According to hybrid DFT (HSE06), C on O's site next to interstitial Na in alpha-quartz SiO2 [P3221] (charge 0, spin 1/2, about C1 symmetry, nucleus: O with 2 Si at 1.60 Å, 2.79 Å from the atom with the most spin) has an isotropic hyperfine parameter a for ¹⁷O of -4.50 MHz, an A_dip(¹⁷O) (A∥ = A_iso + 2A_dip) of -3.20 MHz, an oxygen-17 quadrupole coupling constant (QCC) of -5.77 MHz, an asymmetry parameter η of 0.23, a Voronoi spin population of the atom of 0.018 electrons and an integrated s spin density inside the atomic PAW sphere of 0.001 electrons.

According to r²SCAN on HSE06 geometries, a pair made of In on the Hf site and Zr on the Hf site in monoclinic HfO2 [P21/c] (charge 0, spin 1/2, about C1 symmetry, nucleus: Zr with 7 O at 2.02 to 2.27 Å, part of the defect, 3.87 Å from the atom with the most spin) has a C_Q(⁹¹Zr) of -27.3 MHz and a Voronoi spin population of the atom of -0.001 electrons.

At the r²SCAN+rVV10//rev-vdW-DF2 level, the reaction Mo(acac)2* + H* → Mo(acac)* + Hacac* on Mo(111) (Hacac: acetylacetone (enol), acac: acetylacetonate) (remark: this method puts whole depositions too far uphill) shows a reaction energy E_rxn, non-interacting separate adsorbates of 0.95 eV.

At the r²SCAN+rVV10 level, the band of the O-H stretch of hydrogen-bonded OH bonded to two Al (one mode per cell) at the reacting site before the step O-H* + Si(nPr)Cl3 → O-Si(nPr)Cl2* + HCl on hydroxylated α-Al2O3(0001) slab bearing 15.3 bridging OH per square nanometer of surface (simulation cell of 1.4 nm²) (remark: such values missed their lab check in r2SCAN+rVV10; rough for a hydrogen-bonded group) shows a Morse-estimated fundamental ν_01 of 3376 cm-1.

At the HISS + one-dimensional multiphonon theory with HSE06 coupling level, C on Si's site next to Pt on Si's site in diamond cubic Si [Fd-3m] (net spin 0 μB at charge 0 and 1 μB at charge -1) (remark: from an extrapolated curve; such values missed their lab check badly, and real capture can be far faster) shows a σ_n (direct multiphonon, 300 K, q = 0) of 2.3e-16 cm².

According to RPBE, Sb diffusion along the (11-22)[1-100] symmetric tilt grain boundary in hcp Ru (remark: the same calculation in r2SCAN missed its lab check) has an activation enthalpy of diffusion in the [1-100] direction, including any defect formation enthalpy of 3.63 eV, an activation enthalpy of diffusion in the [11-2-3] direction, including any defect formation enthalpy of 3.29 eV, a minimum activation energy over directions, referenced to bulk diffusion of -1.11 eV and a minimum Q_gb plus segregation energy, relative to lattice diffusion of -1.61 eV.

At the harmonic transition-state theory on r²SCAN+rVV10//rev-vdW-DF2 level, the reaction AlCl4* → AlCl3* + Cl* on Al-terminated D023-ZrAl3(110) (remark: the same calculation in rev-vdW-DF2 missed its lab check on barriers; no saddle was found on the path) shows a lg(k_fwd/s⁻¹) at 200 °C of 13.0, a lg(k_fwd/s⁻¹) at 300 °C of 13.1, a lg(k_fwd/s⁻¹) at 400 °C of 13.1 and a log10 of the backward rate constant in site⁻¹ s⁻¹ at 300 °C and unit coverages of 8.7.

According to r²SCAN ΔSCF, O on N's site next to Y on Al's site in wurtzite AlN [P63mc] (charge -1, atom: Y with 4 N at 2.17 to 2.88 Å and 1 O at 2.18 Å, part of the defect) (remark: such values missed their lab check, which had only other elements) has an Y 3d XPS chemical shift vs. Y on the Al site (q = 0) of -1.11 eV, an initial-state term of ΔE_B(Y 3d) (reference: Y on the Al site, defect charge 0) of -0.68 eV and a final-state screening term in ΔE_B(Y 3d) relative to Y_Al(q = 0) of -0.43 eV.

According to LAK on r²SCAN geometries, a Zn atom (bonded to 5 O; 3.82 Å from the defect) at an O vacancy with one H 3.9 Å away (charge -1; as H on metal; the missing O was bonded to 2 In and 1 Ga; the metals nearest to the vacant site are In at 1.6 Å, In at 2.0 Å, In at 2.9 Å, In at 3.5 Å and Ga at 3.5 Å) in amorphous InGaZnO4 with a low mass density of 5.24 g cm⁻³ (remark: such values missed their lab check; a learned potential made the glass; metals trap two of the electrons, and in HSE06 such forms are almost never as stable as charge +1) has a ⁶⁷Zn NQCC (C_Q) of 8.9 MHz.